compound & case & method & remark & change in the electron barrier on polarization switching (pointing away from the electrode minus toward it) [eV] & effective screening length [Å] \\
\hline
zero-bias MIM junction of FE Hf₀.₅Zr₀.₅O₂(001) (Pca2_1) with Mo(110) on both sides & 8 cation planes thick, ordered alloy, bcc Mo strained to fit the film, abrupt single-domain model, polarization counted from cubic fluorite, with 1/6 O removed for each outermost cation at its top interface, at the top electrode & r2SCAN+rVV10 & this method missed its lab check; includes any change in the interface's bonding & 0.01 & 0.001 \\